First-principles data

perovskite SrZrO<sub>3</sub> with K substituting for 2 Sr and 1 missing O per 8 formula units, lowest arrangement found, stress-free, space group Pm, pseudocubic axes a ≤ b ≤ c
functional: PBEsol on r2SCAN+rVV10 geometries
remark: not checked against measurements
mean Born effective charge Z*<sub>aa</sub> of Zr: 5.87 e
average Born effective charge of Zr along the b axis: 5.95 e
mean zirconium Born dynamical charge along c: 5.52 e
mean Born effective charge Z*<sub>aa</sub> of O: -2.78 e
average Born effective charge of O along the b axis: -2.83 e
mean oxygen Born dynamical charge along c: -2.68 e

(110)-oriented SrTiO<sub>3</sub>/SrZrO<sub>3</sub> perovskite superlattice, 3 and 1 cation planes in turn, stress-free, space group P21, pseudocubic axes a ≤ b
functional: PBEsol on r2SCAN+rVV10 geometries
remark: not checked against measurements
mean Born effective charge Z*<sub>aa</sub> of Zr: 6.75 e
average Born effective charge of Zr along the b axis: 6.72 e
mean zirconium Born dynamical charge along c: 5.99 e
mean Born effective charge Z*<sub>aa</sub> of O: -3.06 e
average Born effective charge of O along the b axis: -3.10 e
mean oxygen Born dynamical charge along c: -2.83 e